Simulation summary

* NaBiSe2 (R-3m), neutral Se vacancy, Se-rich: r²SCANh formation energy E_f 2.37 eV
* epsilon-InSe, neutral Se vacancy defect (Vac_Se), at the Se-rich extreme: r²SCAN+rVV10 formation energy E_f 2.64 eV
* orthorhombic CdHf6N4 (No. 63), neutral N vacancy defect (Vac_N), at the N-rich extreme: r²SCAN formation energy E_f 3.34 eV
* orthorhombic TaV2C (No. 63), neutral C vacancy defect (Va_C), at the C-rich extreme: r²SCAN formation energy E_f 3.62 eV
* Sr2PdZn (R3m), neutral Sr vacancy, Sr-rich: r²SCAN+rVV10 formation energy E_f 2.06 eV
* BaAgBi (P63/mmc), neutral Bi vacancy, Bi-rich: r²SCAN+rVV10 formation energy E_f 3.10 eV
* orthorhombic Cu2GeTe2S (No. 44), neutral S vacancy defect (Vac_S), at the S-rich extreme: r²SCAN+rVV10 formation energy E_f 1.96 eV
* tetragonal TbPt2Be2 (No. 139), neutral Tb vacancy defect (Vac_Tb), at the Tb-rich extreme: r²SCAN formation energy E_f 4.30 eV